{"compound": "rhombohedral Mg2Cd3SeTe4", "space_group": "R3m", "method": "PET-OMAD-S+D3(BJ) (machine-learned potential)", "bulk modulus [GPa]": 44}
{"compound": "hexagonal boron nitride", "system": "-0.8% uniaxial deformation along [0001]", "method": "rev-vdW-DF2", "mean transverse strain [%]": -0.002}
{"compound": "tetragonal Ba2RuNbO6", "space_group": "P4/mmm", "method": "LDA", "density of states within about 0.2 eV of the Fermi level [states/eV per atom]": 0.354, "largest spin moment on one atom [μB]": 0.566}
{"compound": "rhombohedral TaZr3N4", "space_group": "R-3m", "method": "WC", "remark": "doubtful: it includes the strain energy of another functional's geometry", "formation energy [eV/atom]": -1.74}
{"compound": "tetragonal PbSiGe2", "space_group": "P-4m2", "system": "+0.5% (001) biaxial strain", "method": "rev-vdW-DF2", "volume [Å³/atom]": 27.1}
{"compound": "triclinic LiH4CoO4", "space_group": "P-1", "method": "rVV10", "hole mass (harmonic mean over directions) [m_e]": 5.617}
{"compound": "4H-germanium", "space_group": "P6_3/mmc", "system": "+1.2% (0001) biaxial strain", "method": "RPBE", "energy relative to the unstrained cell [meV/atom]": 2.552, "mean in-plane stress, positive in tension [GPa]": 1.554}
{"compound": "Mg2HfSnO6", "space_group": "R3", "method": "r²SCAN", "formation energy [eV/atom]": -2.87}